Task: estimate the PET-OMat-S (machine-learned potential) result for Rh2NiCu5 (C2/m) (remark: without LO-TO splitting).
Answer: highest zone-center phonon frequency 272 cm⁻¹

Q: What does LDA give for Pb$_{6}$CdSTe$_{6}$ (R3m) (under biaxial strain of +0.5% in the (0001) plane)?
A: The theoretical smallest direct gap is 0.626 eV.